At the PBE+D3(BJ) level, trigonal ordered Mo0.75W0.25S1.25Se0.75 (P3m1, No. 156) (biaxial ε_∥ = +1.6%, (0001) plane) shows an ε_zz (z normal to the (0001) plane) of -0.565 %.